DFT results

Within DFT-r2SCAN, MgRu<sub>2</sub>O<sub>5</sub> (P2<sub>1</sub>/c) is found to have a formation energy of -1.58 eV per atom.
Mg<sub>4</sub>V<sub>3</sub>O<sub>7</sub> (R-3) was studied in r²SCANh, where its formation energy equals -2.79 eV per atom.
Within DFT-r2SCAN, Mn<sub>2</sub>SeS (Pmma) is found to have a formation energy of -0.96 eV per atom.
Within DFT-r2SCAN, FeAsTe (P21212) is found to have a formation energy of -0.07 eV per atom.
CaY<sub>2</sub>TiO<sub>6</sub> (Cmcm) was studied in DFT-r2SCAN, where its formation energy equals -3.51 eV per atom.
Ti<sub>3</sub>Nb<sub>2</sub>Mn<sub>5</sub> (R-3m) was studied in DFT-r2SCAN, where its formation energy equals -0.08 eV per atom.
Co<sub>6</sub>AlSi (P4/mmm) was studied in DFT-r2SCAN, where its formation energy equals -0.24 eV per atom.
Within DFT-HSE06, Mo<sub>8</sub>O<sub>21</sub> (C2) is found to have a formation energy of -1.84 eV per atom.
AlCr<sub>2</sub>TiN<sub>4</sub> (P3m1) was studied in DFT-r2SCAN, where its formation energy equals -1.22 eV per atom.
trigonal Mg4InPSe4 (P3m1, trigonal) was studied in r²SCAN+rVV10, where its formation energy equals -1.22 eV per atom.
Within DFT-r2SCAN, Mn2FeAl (Imm2) is found to have a formation energy of -0.16 eV per atom.
Ru<sub>2</sub>WReO<sub>8</sub> (Pnn2) was studied in DFT-r2SCAN, where its formation energy equals -1.60 eV per atom.
K<sub>2</sub>Na<sub>4</sub>Co<sub>2</sub>O<sub>5</sub> (P4<sub>2</sub>/mnm) was studied in r²SCAN+U, where its formation energy equals -1.41 eV per atom.
Measurements on FeF3 (R-3c) find a formation enthalpy of -1042 kJ/mol, or -2.7 eV/atom (298 K). Within r²SCAN+U, FeF<sub>3</sub> (I-4) is found to have a formation energy of -2.36 eV per atom.
Within r²SCAN+rVV10, SrCaMoTe4 (P2/m) is found to have a formation energy of -1.22 eV per atom.
Mo<sub>7</sub>Si<sub>3</sub> (Cmmm) was studied in DFT-r2SCAN, where its formation energy equals -0.23 eV per atom.
Within DFT-r2SCAN, Na<sub>2</sub>TcPb (R3m) is found to have a formation energy of -0.14 eV per atom.
Within r²SCAN+rVV10, Sn<sub>2</sub>MoO<sub>7</sub> (P2<sub>1</sub>/c) is found to have a formation energy of -1.97 eV per atom.
Within DFT-r2SCAN, Zn<sub>3</sub>InN<sub>3</sub> (R3m) is found to have a formation energy of -0.01 eV per atom.
Within r²SCANh, hexagonal BaZrSe<sub>3</sub> (P6<sub>3</sub>/mmc) is found to have a formation energy of -1.93 eV per atom.
MnGeSi2N5 (P21/m) was studied in DFT-r2SCAN, where its formation energy equals -0.80 eV per atom.
Within DFT-r2SCAN, Nb<sub>3</sub>V<sub>2</sub>O<sub>8</sub> (P-1) is found to have a formation energy of -2.61 eV per atom.
Within DFT-r2SCAN, Nd<sub>2</sub>PdPb (Amm2) is found to have a formation energy of -0.77 eV per atom.
SrZr<sub>2</sub>NbN<sub>5</sub> (P-1) was studied in DFT-r2SCAN, where its formation energy equals -1.53 eV per atom.
Sr4Mg3 (I4/mmm) was studied in DFT-r2SCAN, where its formation energy equals -0.01 eV per atom.
PbCuF4 (I4/mcm) was studied in r²SCAN+U, where its formation energy equals -2.23 eV per atom.
Ba<sub>5</sub>GeN<sub>2</sub> (P-62c) was studied in DFT-r2SCAN, where its formation energy equals -0.61 eV per atom.
Within DFT-r2SCAN, MgCuZn<sub>3</sub> (P3m1) is found to have a formation energy of -0.13 eV per atom.
Within DFT-r2SCAN, ZnRu<sub>2</sub>O<sub>4</sub> (P4<sub>1</sub>2<sub>1</sub>2) is found to have a formation energy of -1.13 eV per atom.
Within DFT-HSE06, MgZnTe2 (I-42d) is found to have a formation energy of -0.82 eV per atom.
PaNiSn (F-43m) was studied in DFT-r2SCAN, where its formation energy equals -0.47 eV per atom.
Within DFT-r2SCAN, Mn<sub>3</sub>Cu<sub>4</sub>Te (Amm2) is found to have a formation energy of 0.04 eV per atom.